Simulation summary

[r2SCAN+rVV10] amorphous Al₂O₃ surface with an OH density of 7.2 nm⁻², GaCl3 adsorbed, 1.11 nm² supercell (remark: includes a surface proton's move; one patch of a glass that a learned potential made; the slab has a lower form): shortest distance from the molecule's Ga to the surface's O = 1.90 Å, shortest distance from the molecule's Cl to the surface's H = 2.38 Å, elongation of the molecule's most stretched Ga-Cl bond on adsorption = 4 %, net Bader charge of the adsorbed molecule = -0.12 e